Simulation summary

compound & symmetry & system & theory & remark & defect formation energy [eV] \\
\hline
InPd$_3$Ba$_2$ & R$\bar{3}$m & Pd$_\text{In}$[0] center, supercell size: 24 atoms, reference: pure elements & PBEsol & - & -0.54 \\
AlBNP & Pmc21 & neutral Al vacancy, 64-atom cell, from the pure elements & MACE-MPA-0+D3(BJ) (machine-learned potential) & - & 2.34 \\
Cs4Au2AsSb & Amm2 & neutral Au-on-Sb antisite, 32-atom cell, from the pure elements & r²SCAN+SOC & doubtful: it includes the strain energy of another functional's geometry & 2.01 \\
FeCr$_3$Mn$_2$O$_8$ & R$\bar{3}$m & V$_\text{Cr}$[0] center, supercell size: 28 atoms, reference: pure elements & HSE06 & doubtful: it includes the strain energy of another functional's geometry & 9.03 \\
ZnCu$_{11}$Y & P$\bar{1}$ & V$_\text{Cu}$[0] center (next to 10 Cu), supercell size: 26 atoms, reference: pure elements & PET-OMat-S (machine-learned potential) & - & 1.02 \\
Ta$_3$Ba$_2$NaO$_9$ & P$\bar{3}$m1 & V$_\text{Ba}$[0] center, supercell size: 30 atoms, reference: pure elements & PBEsol & doubtful & 2.80 \\
Al$_3$Ga$_2$N$_5$ & R3m & N$_\text{i}$[0] center, supercell size: 40 atoms, reference: pure elements & r2SCAN & - & 4.78 \\
Rh$_5$NbSi & P4/mmm & Rh$_\text{Si}$[0] center, supercell size: 28 atoms, reference: pure elements & HSE06 & doubtful: it includes the strain energy of another functional's geometry & 5.51 \\
Ca$_2$Sr$_3$Sb$_3$ & P6$_3$/mcm & V$_\text{Sb}$[0] center, supercell size: 32 atoms, reference: pure elements & r²SCAN-L & doubtful: it includes the strain energy of another functional's geometry & 3.44 \\
GaIn$_6$ScN$_8$ & C2/m & Ga$_\text{In}$[0] center (site 2 of 3), supercell size: 32 atoms, reference: pure elements & OFR2 & doubtful: it includes the strain energy of another functional's geometry & -0.12 \\
AlGa$_5$Sc$_2$ & Pbam & Ga$_\text{Al}$[0] center, supercell size: 32 atoms, reference: pure elements & N12 & doubtful: it includes the strain energy of another functional's geometry & -0.18 \\
SnAu$_4$Ca$_3$ & R$\bar{3}$m & V$_\text{Ca}$[0] center (8-fold site), supercell size: 32 atoms, reference: pure elements & PBEsol & - & 2.43 \\
Na2PbCdCl6 & R3 & neutral Cl vacancy (site 1 of 2), 30-atom cell, from the pure elements & r²SCAN+rVV10 & - & 3.78 \\
Sn$_4$S$_6$SeTe & R3m & V$_\text{S}$[0] center (site 2 of 2), supercell size: 24 atoms, reference: pure elements & r2SCAN & - & 1.64 \\
CuAu$_5$ & P$\bar{6}$2m & O$_\text{i}$[0] center, 36-atom simulation cell, Cu-rich chemical potentials & MACE-MPA-0 (machine-learned potential) & - & 0.59 \\
Al$_3$Co$_2$Nb & P4/mmm & V$_\text{Co}$[0] center, supercell size: 24 atoms, reference: pure elements & LDA & doubtful: it includes the strain energy of another functional's geometry & 1.46 \\